DFT results

We ran ωB97M-V//ωB97X-D3(BJ) on the gas-phase dissociative ionization e⁻ + HfH(NMe2)2 → Hf(NMe2)2⁺ + H + 2 e⁻ (remark: not checked against measurements) and found that its thermochemical threshold energy at 0 K is 8.82 eV.